Calculated properties

1. adsorbate-free β-Si3N4(0001), surface N atom (bonded to 2 Si, and to C of the adsorbate; 0.2 Å below the adsorbate-free surface's top heavy atom) beside reacted HCOOH (split into OH (on Si) and CHO (on N and Si)), adsorbed at an areal density of 0.67/nm²: r2SCAN on r2SCAN+rVV10 geometries (remark: the surface is metastable, as it has a lower form; other products may be lower) ground-state Bader charge of N -1.85 e
2. hydroxylated m-ZrO2(-111) slab with 4.5 bridge-bonded OH per nm² of surface, N atom (bonded to N) of intact adsorbed N2O, adsorbed at an areal density of 0.75/nm²: r2SCAN on r2SCAN+rVV10 geometries (remark: less sure, as electrons probably drifted into a level that the hole pulls down) Bader charge of N with the core hole (hole charge included) -0.23 e, extra electrons in the adsorbate's Bader volumes with the core hole relative to the ground state (overestimate of charge transfer) 0.38
3. Ru(0001) (clean surface), N atom (bonded to 2 C and Si; one of 2 alike) of intact adsorbed SiH2(NEt2)2, adsorbed at an areal density of 0.63/nm²: r2SCAN on r2SCAN+rVV10 geometries (remark: at best metastable, as a reacted form is lower) ground-state Bader charge of N -1.56 e, Bader charge of N with the core hole (hole charge included) -1.35 e, extra electrons in the adsorbate's Bader volumes with the core hole relative to the ground state (overestimate of charge transfer) 0.41, max–min spread in initial-state N 1s chemical shifts among like atoms 0.27 eV
4. boron nitride (F-43m), C_B-H_i pair, charge -2, atom: N with 1 C at 1.47 Å and 3 B at 1.51 to 1.62 Å, 1.5 Å from the defect: DFT (r2SCAN) ground-state Bader charge of N -1.93 e, defect-induced change in the Bader charge on nitrogen 0.26 e
5. amorphous Al2O3 with 7.2 F atoms/nm², N atom (bonded to 2 C and Si, and to Al of the surface; N-C 1.50 Å, N-Si 1.82 Å, N-surface Al 2.10 Å) of intact adsorbed SiMe2(NMe2)2, adsorbed at an areal density of 0.90/nm²: r2SCAN on r2SCAN+rVV10 geometries (remark: one small patch, and a learned potential made the glass; the surface is metastable, as it has a lower form) ground-state Bader charge of N -1.54 e, Bader charge of N with the core hole (hole charge included) -1.33 e, extra electrons in the adsorbate's Bader volumes with the core hole relative to the ground state (overestimate of charge transfer) 0.11
6. monoclinic HfO2(010) between Pt(111) electrodes, added N atom (bonded to 3 Pt at 2.03 to 2.11 Å and 2 Hf at 2.36 to 2.74 Å; 1.2 Å outside the electrode's outer plane) at interstitial N (1.2 Å outside the electrode's outer plane) in a stack: DFT (r2SCAN) (remark: one small model of the interface) ground-state Bader charge of N -1.04 e
7. bare Cu2O(111), N atom (in H8NSi3; bonded to 3 Si) of reacted trisilylamine (split into H8NSi3 (on Cu and O) and H (on Cu)), coverage 0.81 per nm²: r2SCAN on r2SCAN+rVV10 geometries (remark: another termination may be more stable; the surface is metastable, as it has a lower form; other products may be lower) ground-state Bader charge of N -2.30 e, Bader charge of N with the core hole (hole charge included) -1.74 e, extra electrons in the adsorbate's Bader volumes with the core hole relative to the ground state (overestimate of charge transfer) 0.28
8. bare m-HfO2(-111) surface, N atom (in C6H18N3Sn; bonded to 2 C and Sn) of the adsorbed product of the step Sn(NMe2)4 → Sn(NMe2)3* + NMe2*, adsorbed at an areal density of 0.76/nm²: r2SCAN on r2SCAN+rVV10 geometries (remark: the product may have lower forms) ground-state Bader charge of N -1.29 e, Bader charge of N with the core hole (hole charge included) -1.19 e, extra electrons in the adsorbate's Bader volumes with the core hole relative to the ground state (overestimate of charge transfer) 0.20
9. wurtzite AlN (P63mc), S on N's site next to Sc on Al's site, charge +1: DFT (r2SCAN) avg. Bader charge (3 N sites, 2.4 Å from defect center) -2.23 e, avg. Bader charge (3 Al sites, 2.8 Å from defect center) 2.38 e, Bader charge of one N atom 3.6 Å from the defect center -2.37 e, avg. Bader charge (3 Al sites, 3.7 Å from defect center) 2.39 e, avg. Bader charge (3 N sites, 4.2 Å from defect center) -2.39 e, Bader charge of one Al atom 4.3 Å from the defect center 2.40 e
10. bare cubic TaN(100), distorted, surface N atom (bonded to 2 Ta, and to Si of the adsorbate; 1.2 Å above the adsorbate-free surface's top heavy atom) beside reacted SiCl2 (split into ClSi (on N and Ta) and Cl (on Ta)), coverage 0.65 per nm²: r2SCAN on r2SCAN+rVV10 geometries (remark: the thin slab distorts; the surface is metastable, as it has a lower form; includes a rearrangement of the slab; other products may be lower) ground-state Bader charge of N -1.80 e, Bader charge of N with the core hole (hole charge included) -1.49 e
11. hexagonal gallium(III) nitride, Al_Ga-Ge_Ga pair, net charge +1 e: DFT (r2SCAN) Bader charge of one N atom 3.3 Å from the defect center -1.61 e, avg. Bader charge (2 Ga sites, 3.5 Å from defect center) 1.62 e, Bader charge of one Ga atom 4.0 Å from the defect center 1.62 e, avg. Bader charge (2 Ga sites, 4.6 Å from defect center) 1.62 e
12. orthorhombic Hf0.5Zr0.5O2 sandwiched between two TiN(111) electrodes with 5.6 extra O/nm², added N atom (bonded to 3 Ti at 2.08 to 2.26 Å and 2 Hf at 2.09 to 2.25 Å; 1.5 Å outside the electrode's outer plane that the polarization points towards) at N on O's site (1.5 Å outside the electrode's outer plane that the polarization points towards) in a stack: DFT (r2SCAN) (remark: one small model of the interface; the oxide has a head-to-head domain wall) ground-state Bader charge of N -1.84 e
13. clean NiSi(010) surface (indexed in Pnma with b as the shortest axis), N atom (bonded to H, C and Si) of intact adsorbed SiH2(NHtBu)2, adsorbed at an areal density of 0.44/nm²: r2SCAN on r2SCAN+rVV10 geometries (remark: the thin slab distorts; the surface is metastable, as it has a lower form) ground-state Bader charge of N -1.61 e, Bader charge of N with the core hole (hole charge included) -1.39 e, extra electrons in the adsorbate's Bader volumes with the core hole relative to the ground state (overestimate of charge transfer) 0.51
14. bare TiN(100), N atom (in C6H18N3Sn; bonded to 2 C and Sn, and to Ti of the surface; one of 3 alike) of the adsorbed product of the step Sn(NMe2)4 → Sn(NMe2)3* + NMe2*, coverage 0.86 per nm²: r2SCAN on r2SCAN+rVV10 geometries (remark: the product may have lower forms; the hole is probably overscreened in this small cell) Bader charge of N with the core hole (hole charge included) -1.18 e, extra electrons in the adsorbate's Bader volumes with the core hole relative to the ground state (overestimate of charge transfer) 0.50
15. single N atom inserted into amorphous Ru72B28, in one cell, at the highest saddle of the easiest endless path, with nearby atoms Ru 1.90, Ru 1.92, Ru 2.00, Ru 2.03, B 2.05 Å away: DFT (r2SCAN) (remark: a learned potential made the glass) Bader effective charge of N -1.00 e, rough estimate of the partial volume of nitrogen 7.1 Å^3, maximum atomic displacement in the host (occurring for B) 0.78 angstrom
16. Mo(110) (clean surface), N atom (bonded to 3 C and Al) of intact adsorbed AlH3(NMe3), adsorbed at an areal density of 0.89/nm²: r2SCAN on r2SCAN+rVV10 geometries (remark: at best metastable, as a reacted form is lower; the hole is probably overscreened in this small cell) Bader charge of N with the core hole (hole charge included) -1.21 e, extra electrons in the adsorbate's Bader volumes with the core hole relative to the ground state (overestimate of charge transfer) 0.63